DFT results

Calculations on Cr on In's site in bixbyite In2O3 (space group Ia-3) (on the In site with 6 O neighbours at a mean 2.18 Å, net spin 2 μB at charge +1 and 3 μB at charge 0, in a metastable form at charge +1) with r²SCAN (remark: this method missed its lab check) yield an E(+1/0) - E_VBM of 0.74 eV and a donor ionization energy (+1/0) of 0.93 eV. With HSE06, we obtain for copper at an interstitial site in cubic yttria (remark: a lower state may be missing; the carriers may be the host's own; less sure for a partly filled d or f shell; the host's gap may be too narrow; this method missed its lab check) an E(+2/+1) - E_VBM of 1.34 eV and an E_CBM - E(+2/+1) of 4.32 eV. Calculations on Si on N's site in InAl7N8 (space group Cm) (an ordered alloy, on the 2a site with 4 Al neighbours at a mean 1.94 Å) with DD-RSH-CAM (remark: an unsure finite-size correction; this method missed its lab check) yield an E(+5/+1) - E_VBM of 1.92 eV and an E_CBM - E(+5/+1) of 3.31 eV. With rev-vdW-DF2, we obtain for a vacancy of Pt in free-standing monolayer 1T-PtSe2 (remark: an unsure charge correction; such values missed their lab check) an E(-1/-2) - E_VBM of 2.01 eV, an E_CBM - E(-1/-2) of -0.71 eV and a CTL (-1/-2) w.r.t. vacuum of -3.85 eV. With HSE06, we obtain for palladium on the gallium site in β-gallium(III) oxide (space group C2/m, #12) (in its lowest form at each charge) (remark: not checked against measurements) an E(+1/0) - E_VBM of 2.41 eV, a dε(+1/0)/dP, referenced to the VBM of 19 meV/GPa and a shift per unit pressure of the (+1/0) trap depth measured from the conduction band edge, E_C − E_T of 27 meV/GPa. With rev-vdW-DF2, we obtain for Mg_Sn defect in a free-standing 1T-SnS2 monolayer (remark: such values missed their lab check) an E(0/-2) - E_VBM of 1.32 eV, an E_CBM - E(0/-2) of 0.17 eV and a CTL (0/-2) w.r.t. vacuum of -5.63 eV. Calculations on chlorine on the carbon site in 4H-silicon carbide (in its lowest form at each charge) with HSE06 (remark: the spin is unsure; not checked against measurements) yield an E(+2/+1) - E_VBM of 2.15 eV, a dε(+2/+1)/dP, referenced to the VBM of 4 meV/GPa and a shift per unit pressure of the (+2/+1) trap depth measured from the conduction band edge, E_C − E_T of -2 meV/GPa. Calculations on bromine on the oxygen site in alpha-aluminum oxide (space group R-3c, #167) with DD-RSH-CAM (remark: a lower state may be missing; the carriers may be the host's own; a charge may not be stable; the host's gap may be too wide; this method missed its lab check) yield an E(+3/+1) - E_VBM of 1.75 eV and an E_CBM - E(+3/+1) of 8.23 eV. Calculations on Ir on Si's site in α-quartz SiO2 (space group P3221) (net spin 2 μB at charge +1 and 3 μB at charge 0, in a metastable form at charge +1) with r²SCAN (remark: this method missed its lab check) yield an E(+1/0) - E_VBM of 1.18 eV and a donor ionization energy (+1/0) of 5.43 eV. Calculations on Sn substitutional at the Mo site of freestanding single-layer 2H-MoTe2 with rev-vdW-DF2 (remark: such values missed their lab check) yield an E(-1/-2) - E_VBM of 1.26 eV, an E_CBM - E(-1/-2) of -0.15 eV and a CTL (-1/-2) w.r.t. vacuum of -3.82 eV. With HSE06, we obtain for phosphorus on the silicon site in β-silicon nitride (net spin 0 μB at charge -1 and 1 μB at charge -2) (remark: it has rearranged away from the named sites; one charge is never the lowest (negative U)) an E(-1/-2) - E_VBM of 5.27 eV and an E_CBM - E(-1/-2) of 0.50 eV. With r2SCAN+rVV10+SOC, we obtain for Y_ad on free-standing ML 2H-MoSe2 (remark: the same atoms are lower as another defect; such values missed their lab check) an E(+1/0) - E_VBM of 0.91 eV, a donor ionization energy (+1/0) of 0.55 eV, a CTL (+1/0) w.r.t. vacuum of -4.57 eV, an acceptor ionization energy (0/-1) of 1.73 eV, an E_CBM - E(0/-1) of -0.27 eV and a CTL (0/-1) w.r.t. vacuum of -3.75 eV. Calculations on interstitial Fe in zinc-blende GaAs (space group F-43m) with HSE06 (remark: a lower state may be missing; spin-orbit coupling matters here, and is left out; less sure for a partly filled d or f shell; a charge may not be stable; this method missed its lab check) yield an E(+2/+1) - E_VBM of 0.17 eV and an E_CBM - E(+2/+1) of 1.19 eV. Calculations on W on In's site next to Zn on Ga's site in InGaZnO4 (space group P2/m) (with its cations ordered, in its lowest form at each charge) with HSE06 (remark: not checked against measurements) yield an E(+2/+1) - E_VBM of 2.40 eV, a dε(+2/+1)/dP, referenced to the VBM of -35 meV/GPa and a shift per unit pressure of the (+2/+1) trap depth measured from the conduction band edge, E_C − E_T of 58 meV/GPa. With HSE06, we obtain for the zirconium-vacancy pair (Zr_{Al}–V_{Al}) in wurtzite aluminum nitride (space group P6_3mc, #186) (in its lowest form at each charge) (remark: not checked against measurements) an E(-1/-2) - E_VBM of 2.45 eV, a dε(-1/-2)/dP, referenced to the VBM of 4 meV/GPa and a shift per unit pressure of the (-1/-2) trap depth measured from the conduction band edge, E_C − E_T of 40 meV/GPa. With HSE06, we obtain for iron on a lattice site in cubic diamond (carbon) (remark: less sure for a partly filled d or f shell; the host's gap may be too narrow; this method missed its lab check) an E(+1/0) - E_VBM of 0.40 eV, a donor ionization energy (+1/0) of 4.89 eV, an acceptor ionization energy (0/-1) of 3.99 eV and an E_CBM - E(0/-1) of 1.31 eV. With HSE06, we obtain for antimony on the selenium site in wurtzite cadmium selenide (space group P6_3mc, #186) (remark: spin-orbit coupling matters here, and is left out; not checked against measurements) an E(+3/0) - E_VBM of 0.31 eV, an E_CBM - E(+3/0) of 1.28 eV, an acceptor ionization energy (0/-1) of 0.91 eV and an E_CBM - E(0/-1) of 0.67 eV. With r2SCAN with HSE06 band edges, we obtain for carbon on the oxygen site in cubic dysprosia (remark: a charge may not be stable; the host's gap may be too narrow; 4f levels left out) an E(+3/+2) - E_VBM of 2.44 eV and an E_CBM - E(+3/+2) of 3.02 eV. With rev-vdW-DF2, we obtain for Cl adsorbed on free-standing monolayer 1T-HfSe2 (remark: a shallow level, mostly set by the cell's size; depends on the cell's size; one charge is never the lowest in HSE06 (negative U); such values missed their lab check) an acceptor ionization energy (0/-1) of 0.18 eV, an E_CBM - E(0/-1) of 0.39 eV and a CTL (0/-1) w.r.t. vacuum of -5.51 eV. With rev-vdW-DF2, we obtain for antimony substituting for germanium in a free-standing black-phosphorus-like puckered GeSe monolayer (remark: such values missed their lab check) an E(+1/-1) - E_VBM of 0.73 eV, an E_CBM - E(+1/-1) of 0.46 eV and a CTL (+1/-1) w.r.t. vacuum of -3.99 eV. With HSE06, we obtain for platinum on a lattice site in diamond cubic silicon (space group Fd-3m, #227) (in its lowest form at each charge) (remark: the spin is unsure) an acceptor ionization energy (0/-1) of 0.90 eV, a dε(0/-1)/dP, referenced to the VBM of 2 meV/GPa and a shift per unit pressure of the (0/-1) trap depth measured from the conduction band edge, E_C − E_T of -19 meV/GPa. As measured, Si (Fd-3m) has a defect level above the valence band of 0.42 eV (for Pt, acceptor). With DD-RSH-CAM, we obtain for titanium at an interstitial site in B-niobium(V) oxide (space group C2/c, #15) (remark: a lower state may be missing; less sure for a partly filled d or f shell; this method missed its lab check) an E(+4/+3) - E_VBM of 3.79 eV, an E_CBM - E(+4/+3) of 1.18 eV, an E(+3/+2) - E_VBM of 4.31 eV and an E_CBM - E(+3/+2) of 0.66 eV. With r²SCAN, we obtain for manganese on the hafnium site in m-hafnia (net spin 4 μB at charge +1 and 3 μB at charge 0) (remark: the spin is unsure; one charge would lose its carrier to a band; the host itself traps this carrier about as well; this method missed its lab check) an E(+1/0) - E_VBM of -0.03 eV and a donor ionization energy (+1/0) of 4.62 eV. With HSE06, we obtain for N substituting for S beside an empty S site in the other S sublayer of an unsupported 2H-WS2 monolayer (remark: such values missed their lab check) an E(+1/0) - E_VBM of 0.80 eV, a donor ionization energy (+1/0) of 1.56 eV, a CTL (+1/0) w.r.t. vacuum of -5.31 eV, an acceptor ionization energy (0/-1) of 1.70 eV, an E_CBM - E(0/-1) of 0.66 eV and a CTL (0/-1) w.r.t. vacuum of -4.41 eV.